First-principles data

With HSE06 on r²SCAN geometries, we obtain for a Ga atom (bonded to 5 O; 3.58 Å from the defect) at interstitial H (charge -1; as a hydroxyl; nearest metals Ga at 2.3 Å, Ga at 2.5 Å, Ga at 2.6 Å, Ga at 2.9 Å and Ga at 3.2 Å) in am-Ga2O3 (remark: such values missed their lab check; a learned potential made the glass; metals trap two of the electrons, and in HSE06 such forms are almost never as stable as charge +1; includes a lasting rearrangement of the glass) a C_Q (e²qQ/h) of ⁷¹Ga of -5.8 MHz.
Calculations on the gas-phase reaction N2H4 → NHNH + H2 with RPBE//PBE0-D3(BJ) (remark: not checked against measurements) yield a 298 K enthalpy of reaction of 87.5 kJ mol⁻¹.
With r2SCAN, we obtain for a Ga atom (bonded to 4 O; 3.37 Å from the defect) at an O vacancy (charge 0; the missing O was bonded to 1 In, 2 Ga and 1 Zn; nearest metals Ga at 1.7 Å, Zn at 1.8 Å, In at 2.4 Å, Ga at 2.5 Å and Ga at 3.4 Å) in a-InGaZnO4 at a low density of 5.53 g/cm³ (remark: such values missed their lab check; a learned potential made the glass; the sign means little, as η is near 1) a C_Q (e²qQ/h) of ⁷¹Ga of -9.4 MHz and an asymmetry parameter η of the electric field gradient tensor of 0.99.
Calculations on a (301)-oriented surface of TiN (Fm-3m, No. 225) (miscut from (100), without reconstruction) with PBEsol (remark: not checked against measurements) yield a surface energy of 2.0 J/m^2.
With harmonic transition-state theory on optB88-vdW//rev-vdW-DF2, we obtain for SiF3(ads) → SiF2(ads) + F(ads) on Si-terminated NiSi2(111) (remark: the same calculation in rev-vdW-DF2 missed its lab check on barriers) a 200 °C forward rate constant, log10(k/s⁻¹) of 0.9, a 300 °C forward rate constant, log10(k/s⁻¹) of 2.9, a 400 °C forward rate constant, log10(k/s⁻¹) of 4.3 and a log10 of the reverse rate constant in s⁻¹ at 300 °C, per site at unit coverages of 6.0.
Calculations on MoOI2(ads) → MoI2(ads) + O(ads) on the Mo(110) surface with r²SCAN+rVV10//rev-vdW-DF2 (remark: the same calculation in rev-vdW-DF2 missed its lab check; the saddle has no imaginary mode on a rigid slab) yield a transition-state energy relative to the adsorbed reactant of 0.14 eV.
Calculations on electron-impact cracking of Rh(CO)(NO) gas to Rh(CO)⁺ + NO + 2e⁻ with CCSD(T)//ωB97X-D3(BJ) (remark: not checked against measurements; a large triples correction) yield a thermodynamic energy threshold E_thr at 0 K of 10.37 eV.
With rev-vdW-DF2, we obtain for an ordered monolayer of the thiol C2H6S (R-SH → RS* + ½ H2, R = ethyl) on Ag(111) (clean surface) (4.63 × 10¹⁴ molecules/cm², 1 per cell) (remark: this kind of calculation missed its lab check; without the metal adatoms that real thiolates bind; such changes were mostly too negative) a change in work function after coating (Δφ) of -0.69 eV.
With scalar-relativistic CCSD(T), we obtain for an isolated pair of neutral K and Mn atoms (lowest electronic state found, relative to the separate atoms) (remark: not checked against measurements; less sure, as one determinant describes the pair poorly) a pair interaction energy at an interatomic distance of 2 Å of 3.840 eV and a pair interaction energy at an interatomic distance of 2.2 Å of 2.451 eV.
With HSE06 on r²SCAN+rVV10 geometries, we obtain for Mg-substituted polar orthorhombic ZrO2 with Mg on 3.12% of cation sites and 1.56% of the O sites vacant to compensate it ((111) layer under equibiaxial strain of -1%, one Zr31MgO63 special quasi-random cell, domain-wall-free polarization reversal through the tetragonal phase) a calculated bandgap (at the transition state) of 5.4 eV.
With LDA, we obtain for rutile TiO2 with 2 Al_Ti and 1 V_O per 8-f.u. cell (lowest-energy config. found, (110) film strained to match RuO2, s.g. Cm) (remark: not checked against measurements) an E(strained) − E(stress-free) of 70.3 meV per formula unit, a mean in-plane stress σ_∥ (tension positive) of 7.0 GPa, an ε_in-plane imposed through the basal lattice constant (tensile strain positive) of -1.63 % and an ε_in-plane imposed through lattice constant c (tensile strain positive) of 5.13 %.
With r2SCAN, we obtain for niobium at the aluminum position in α-Al2O3 (most stable geometry for each charge state) (remark: the supercell may bias an open shell's anisotropy; not checked against measurements) a biaxial strain coefficient of the formation energy, (001) plane, tensile strain positive, charge state q = 0 of -295 meV/% and a strain coefficient of the formation energy for uniaxial stress along [100], tension positive, charge state q = 0 of -104 meV/%.
With ωB97M-V//ωB97X-D3(BJ), we obtain for the gas-phase dissociation ZnMePh⁻ → ZnMe + Ph⁻ (remark: not checked against measurements; the ion is at best metastable) an energy change on dissociation at 0 K of 2.13 eV.
With r²SCAN-D4//ωB97M-V, we obtain for the gas-phase reaction Ta(NtBu)(NEt2)3 + SiH4 → Ta(NtBu)H(NEt2)2 + SiH3(NEt2) (remark: not checked against measurements) an enthalpy of activation at 298 K (one step, relative to separated reactants) of 54.8 kJ mol⁻¹.
Calculations on Os on Pt's site in free-standing monolayer 1T-PtSe2 with dielectric-dependent range-separated hybrid r²SCAN yield a preferred charge state when the Fermi level lies at the middle of the band gap of 0.00 e, an upper end of the range of stable charges of 1 e and a lower limit of the stable charge-state range of -1 e.
With HSE06-D3(BJ)//r²SCAN+rVV10, we obtain for the etch step (*O)2Si(OH)2 + HF(g) → (*O)SiF(OH)2 + *OH (HF breaking the Si-O back bond, with a neighbouring group of the surface as the proton's relay) on amorphous SiO2 slab with an areal density of 4.1 OH per nm² (initial first coordination shell of one Si: four O neighbors at 1.60, 1.63, 1.64, 1.64 Å, in-plane cell area 1.45 nm²) (remark: not checked against measurements; one patch of a glass that a learned potential made; one site of one small amorphous model; the surface is metastable, as it has a lower form) an energy of adsorption before the reaction step (negative if bound) of -0.56 eV, a product energy with respect to the separated reactants of -0.50 eV and a reaction energy from the separated reactants to the product, at the best site found of -0.73 eV.
Calculations on silicon at the germanium position in rutile GeO2 (P42/mnm, No. 136) (electrically neutral, 1x10^20 defects/cc) with r²SCAN + T-matrix and Boltzmann transport (remark: this method missed its lab check) yield an average rate of phonon scattering by defects at 1.5 THz of 0.094 ns⁻¹, an average rate of phonon scattering by defects at 2 THz of 0.27 ns⁻¹, an average rate of phonon scattering by defects at 3 THz of 1.2 ns⁻¹, an average rate of phonon scattering by defects at 4 THz of 4.7 ns⁻¹, an average rate of phonon scattering by defects at 6 THz of 33 ns⁻¹ and an average rate of phonon scattering by defects at 8 THz of 68 ns⁻¹.
Calculations on MoOI4 adsorbed on the Si-terminated Mo3Si(110) surface with rev-vdW-DF2 (remark: this method missed its lab check) yield an adsorption energy, with more negative values meaning stronger binding of -4.28 eV and a ΔE_form (ref. Mo(s), HI(g), H2O(g), H2(g)) of -5.26 eV.
Calculations on Li migration by the vacancy mechanism in NiAl (Pm-3m) (on Ni's site, paired with a vacancy of Ni) with optB86b-vdW on r²SCAN geometries (remark: not checked against measurements) yield an E_b(solute–vacancy), with E_b > 0 for attraction of 0.06 eV.
With r²SCAN+rVV10//rev-vdW-DF2, we obtain for the surface dissociation step Ni(CH2CHCH2)* + * → Ni(CH2CHCH)* + H* on Ni/Si-terminated NiSi(111) (remark: the same calculation in rev-vdW-DF2 missed its lab check; the barrier may be too low, as DFT didn't follow the whole path) a transition-state energy relative to the adsorbed reactant of 1.22 eV.
With HSE06, we obtain for a germanium monovacancy in zinc-blende SiGe (F-43m, No. 216) (an ordered alloy, charge -3, spin 1/2, about C2v symmetry, nucleus: Si with 4 Ge at 2.40 to 2.43 Å, 4.32 Å from the atom with the most spin, mean of 4 alike) (remark: a lower, rearranged state exists; the state is in doubt; the isotropic part lacks core polarization) a ²⁹Si isotropic hyperfine coupling constant of -14.2 MHz and an A_dip(²⁹Si) (A∥ = A_iso + 2A_dip) of -2.19 MHz.
Calculations on cleavage of the CHF2CH2CF2–F bond in gas-phase CF3CH2CHF2 (parent molecule: 1,1,1,3,3-pentafluoropropane) with ωB97M-V//ωB97X-D3(BJ) (remark: not checked against measurements) yield an energy required to break the bond at T = 0 K of 5.43 eV.
With r2SCAN, we obtain for an interstitial fluorine atom in TiSi (Pnma, No. 62) (F absorbed from F2 gas into its preferred site, coordinated to 4 Ti and 4 Si) (remark: not checked against measurements) an energy of solution ΔE_sol (ZPE not included) of -0.57 eV and a zero-point-corrected energy of solution ΔE_sol of -0.53 eV.
With rev-vdW-DF2, we obtain for copper incorporated at one Si lattice site 1.9 Å beneath the NbSi2(10-12) surface (Si-terminated) a perpendicular height of copper measured from the outermost atoms of the clean surface of -2.03 Å, an off-center displacement of Cu of 0.17 Å, a distance between Cu and the closest Si atom of 2.41 Å, a distance between Cu and the closest Nb atom of 2.65 Å, a Bader charge on Cu of -0.40 e and a largest atomic displacement in the host lattice of 0.27 Å.
Calculations on the reaction cyclo[CH2CHCHCHCHCH]* → C6H6* + H* on Mo/N-terminated β-Mo2N(001) with rev-vdW-DF2 (remark: not checked against measurements) yield a reaction energy E_rxn, non-interacting separate adsorbates of -0.70 eV.
Calculations on wurtzite GaN with Y on 8.33% of the cation sites (stress-free, one quasi-random Ga44Y4N48 cell) with HSE06 (remark: not checked against measurements) yield an a-axis lattice constant of 3.239 Å and a c-axis lattice parameter of 5.214 Å.
Calculations on an O atom (bonded to 2 In and 1 Ga at 1.82 to 2.13 Å) in amorphous In-Ga-Zn oxide (In:Ga:Zn = 2:1:2) (defect-free, quenched sample 4) with LAK on r²SCAN geometries (remark: such values missed their lab check; a learned potential made the glass) yield a C_Q(¹⁷O) of 4.70 MHz.
With dielectric-dependent r²SCAN hybrid on r²SCAN geometries, we obtain for Pt dopant on the Si lattice site at the Shockley partial with 90° between its line and Burgers vector in Si (Fd-3m, No. 227) (Burgers vector 1/6⟨112⟩, line along ⟨110⟩, glide plane (111), core structure: glide set, with the double-period reconstruction, one defect per 15.4 Å of line) (remark: the same calculation in r2SCAN missed its lab check) a segregation energy to the dislocation for charge state 0, sign chosen so that positive means attraction of 1.15 eV.
Calculations on antimony at the silicon position in β-Si3N4 (spin state with total moment 1 μB for defect charge 0 and 0 μB for defect charge -1, metastable form of the defect at charge 0) with HISS (remark: it has rearranged away from the named sites; one charge is never the lowest (negative U); such barriers missed their lab check, and real ones can be far lower) yield a hole capture barrier from Marcus theory (initial charge state -1) of 0.38 eV.
With B2GP-PLYP-D3(BJ)//ωB97X-D3(BJ), we obtain for H atom elimination from HfH4 upon gas-phase electron capture to leave the HfH3⁻ anion (remark: not checked against measurements; a ground state's spin is unsure) a thermodynamic energy threshold E_thr at 0 K of 2.82 eV.
Calculations on a free-standing (111) film of 2 cation layers cut from monoclinic (P21/c) ZrO2 (with 4 H2O taken up on each face per 49 Å² cell) with r²SCAN+rVV10 (remark: not checked against measurements) yield an expansion (+) or contraction (−) of the 1–2 cation layer spacing relative to bulk (numbering starts at the outermost layer, both faces averaged) of 0.4 %.
Calculations on interstitial Ni at the core of the basal 30° Shockley partial dislocation with C core atoms in SiC (P63mc, No. 186) (4H polytype, Burgers vector 1/3⟨1-100⟩, line along ⟨11-20⟩, glide plane (0001), core structure: glide set, with its core atoms paired along the line, one defect per 12.3 Å of line) with HSE06 on r²SCAN geometries (remark: the same calculation in r2SCAN missed its lab check in Si; the core shifts or is rebuilt, so it depends on the defects' spacing) yield a segregation energy to the dislocation for charge state 0, sign chosen so that positive means attraction of 1.71 eV and a segregation energy to the dislocation for charge state +1, sign chosen so that positive means attraction of 1.51 eV.